Computed values

PBEsol predicts that CaAgSn₂ (space group P4/nmm) has a lowest q = 0 optical phonon frequency ν_opt (minus sign if imaginary) of 32.93 cm⁻¹.